When a Si vacancy with added H near the interface of SiO2 on 4H-SiC(11-20) (2.3 Å into the 4H-SiC from interface 1) is calculated with HISS (remark: one site in one model; the defect moves or rebonds away from this site; a broken-symmetry spin state; the passivant doesn't stay bonded at the defect; its rebonding leaves an atom further out short of a bond; its depth differs with its charge; not checked against measurements), the binding energy with respect to atomic H (positive = exothermic binding), q = 0 → 0 is 3.81 eV.